First-principles data

With rev-vdW-DF2, we obtain for Mo(N(CH3)2)4* → Mo(CH3NCH2)(N(CH3)2)3* + H* on Al-precovered Mo(321) (5.4 Al/nm²) (1.67 nm² surface supercell) a TS C···H distance (bond cleavage) of 1.51 Å, a ν_imag of the transition state (magnitude, slab frozen) of 790 cm⁻¹, a net Bader charge on the adsorbate in the activated complex of -1.79 e and a ΔE_ZPE‡ for the forward reaction of -0.15 eV. Calculations on Mg on Si's site next to a vacancy of C in 4H-SiC [P63mc] (4H polytype, charge 0, Cs symmetry, local vibrational mode: the 2nd highest of 3, mostly of atoms other than the defect's Mg, in a phonon gap) with r2SCAN meta-GGA (remark: its lab check passed, but had no case like this) yield a harmonic frequency ω of 698 cm⁻¹ and an ω_harm (²⁶Mg substituted for ²⁴Mg at the defect Mg) of 696 cm⁻¹. With LAK on r2SCAN geometries, we obtain for an O atom (bonded to 2 In and 1 Ga; to 1 In, 1 Ga and 2 Zn without the defect; 2.87 Å from the defect) at an O vacancy (charge +2; the missing O was bonded to 2 In, 1 Ga and 1 Zn; nearest metals Ga at 1.6 Å, Zn at 2.1 Å, In at 2.6 Å, In at 2.8 Å and Zn at 3.4 Å) in In-Ga-Zn oxide (amorphous, 2:1:2 metal atomic ratio) (remark: such values missed their lab check; a learned potential made the glass) a ¹⁷O quadrupolar coupling constant C_Q of 4.79 MHz. Calculations on HCOOH* → CHOH* + O* on Ru(0001) already carrying 2.9 × 10¹⁴ CH2CHCH2/cm² (1.02 nm² surface supercell) with harmonic transition-state theory on rev-vdW-DF2 (remark: this method missed its lab check on clean surfaces' barriers; an adsorbed state may be short-lived) yield a log10 of the reverse rate coefficient in s⁻¹ per surface site at 300 °C, for unit coverages of the reacting species of 4.2. Calculations on an ordered monolayer of the thiol C6H6S (R-SH → RS* + ½ H2, R = phenyl) on bare NiAl(110) surface with BEEF-vdW on rev-vdW-DF2 geometries (remark: not checked against measurements; a small difference, which magnifies errors) yield a reaction energy per additional molecule as coverage goes from 3.46 to 4.33 nm⁻² (negative if favourable) of -1.0 eV. Calculations on Mg incorporated on the Ge sublattice (MgGe) in hexagonal GeO2 (net spin moment: 1 μB for charge -1, 0 μB for charge -2) with r2SCAN meta-GGA (remark: this method missed its lab check) yield a (-2/-1) level relative to the valence band maximum of 2.13 eV and a (-2/-1) level's depth below the conduction band minimum of 2.09 eV. With rev-vdW-DF2//r2SCAN+rVV10, we obtain for the etch step (*N)SiF3 + SF4(g) → *N(SF3) + SiF4(g) (SF4 breaking the last Si-N back bond; once the site has reacted with 2 HF; the site also has a dative bond) on β-Si3N4(0001) with surface group densities of 6.0 nm⁻² for NH2 and 6.0 nm⁻² for NH (1.50 nm² supercell) (remark: r2SCAN+rVV10 missed its lab check on barriers; a higher saddle may lie on the way; other bonds change too; the reference surface relaxed to a lower form; the saddle covers only a later part of the step) a forward barrier from the adsorbed state of 1.69 eV and a ΔE‡ measured from the separated reactants of 1.10 eV. With r2SCAN meta-GGA, we obtain for P incorporated on the O sublattice (PO) in monoclinic Ga2O3 (on O bonded to 3 Ga at 1.91 Å on average, magnetization 1 μB per cell at charge +2 and 0 μB per cell at charge +1, not the lowest-energy form at charge +1) (remark: one charge is never the lowest (negative U); such barriers missed their lab check, and real ones can be far lower) a classical activation energy for electron capture at charge +2, from the CC diagram of 0.08 eV and an activation barrier for capture of an electron at charge +2, Marcus model of 0.09 eV. Calculations on the recoil ejection of Hf from the surface of reconstructed bare monoclinic HfO2(001) with 2.8 nm⁻² of O sites then each taken by 2 Cl (kick along the outward normal to the Hf atom, which has 4 Hf-O and 2 Hf-Cl bonds to the surface and lies 3.39 Å below the highest atom, 1.06 nm² cell at 0 K, one trajectory after a recoil of 15.22 eV, the departing fragment being the kicked atoms with any ligands that hung on them, less any that have broken away) with r2SCAN molecular dynamics (remark: may be off, as the trajectory didn't conserve energy well) yield a fragment rise at 14.43 fs of 0.57 Å, a fragment rise at 27.44 fs of 1.01 Å, a fragment rise at 45.32 fs of 1.50 Å, a fragment rise at 69.32 fs of 2.04 Å, a fragment rise at 96.31 fs of 2.52 Å and a fragment rise at 135.31 fs of 3.02 Å. Calculations on Se incorporated on the O sublattice (SeO) in monoclinic ZrO2 [P21/c, #14] (3-coordinate O site, mean O–Zr bond length 2.09 Å, spin-only moments 0 μB (charge +8) and 1 μB (charge +7)) with HSE06 hybrid DFT (remark: it has rearranged away from the named sites; one charge is never the lowest (negative U); an unsure charge correction) yield a (+7/+8) level relative to the valence band maximum of 1.20 eV and a (+7/+8) level's depth below the conduction band minimum of 4.09 eV. Calculations on the gas-phase abstraction Ru(Me-amd)2(CO)2 + CH3 → Ru(CH3NC(CH2)NCH3)(Me-amd)(CO)2 + CH4 (Me-amd: N,N'-dimethylacetamidinate) with PW6B95-D3(BJ)//ωB97X-D3(BJ) (remark: the same calculation in ωB97M-V missed its lab check on activation energies) yield an activation enthalpy at 298 K relative to the separated reactants on the doublet surface of 31.7 kJ mol⁻¹. With r2SCAN meta-GGA, we obtain for Ta incorporated on the Si sublattice (TaSi) in NbSi2 [P6222, #180] a QTAIM atomic charge q(Ta) of 0.68 e, a Ta magnetic moment of 0 Bohr magnetons, a trace of the relaxation volume tensor of 8.1 Å3, a d_min(Ta-Si) of 2.65 Å and a d_min(Ta-Nb) of 2.70 Å. With r2SCAN meta-GGA, we obtain for V_O–S complex near the a-HfO2/a-InGa3Zn2O8 interface (0.7 Å deep in a-InGa3Zn2O8, measured from interface 1) (remark: one site in one model; a nearby site is lower; a lower state of another sort isn't counted; a lower structure may be missing; includes a wider rearrangement of the stack; an unsure charge correction; not checked against measurements) an E_b(S) at E_F = E_V of a-InGa3Zn2O8 (vs. free S atom, E_b > 0 means bound) of 9.49 eV and an energy required to remove the S atom to a free atom, with the Fermi level at midgap of amorphous InGa3Zn2O8 of 6.07 eV. With BEEF-vdW + harmonic transition-state theory on rescaled rev-vdW-DF2 geometries and vibrations, we obtain for inward C diffusion at the FM Ni(111) surface (2.1 C nm⁻², initial state: lowest-energy site ≤ 2.15 Å deep, final state: lowest-energy site 2.15–4.3 Å deep) (remark: the same calculation in rev-vdW-DF2 missed its lab check) a log₁₀[k(200 °C)/s⁻¹] of -9.4, a log₁₀[k(300 °C)/s⁻¹] of -5.5 and a log₁₀[k(400 °C)/s⁻¹] of -2.7. Calculations on WOCl4* → WOCl3* + Cl* on the Si-terminated tetragonal WSi2(112) surface with 4.8 CH3/nm² preadsorbed (1.24 nm² surface supercell) with r2SCAN+rVV10//rev-vdW-DF2 (remark: the same calculation in rev-vdW-DF2 missed its lab check on clean surfaces' barriers; the surface itself rearranges; the layer rearranges into a higher form than its reference, and a lower one may exist; DFT didn't follow the whole path) yield a transition-state energy relative to the gas-phase reactant of 0.41 eV. Calculations on an unsupported ultrathin film of rutile-phase TiO2 (P42/mnm) consisting of 6 cation planes parallel to (110) ((2×1) surface supercell, unpassivated, 2 Gd_Ti + 1 V_O per 38 Å², dopants in the central layers) with r2SCAN+rVV10 (remark: not checked against measurements) yield an average bond-vector distortion on doping, cation layer 1 from the surface, two-face average of 0.02 Å, an average bond-vector distortion on doping, cation layer 2 from the surface, two-face average of 0.10 Å and an average bond-vector distortion on doping, cation layer 3 from the surface, two-face average of 0.62 Å.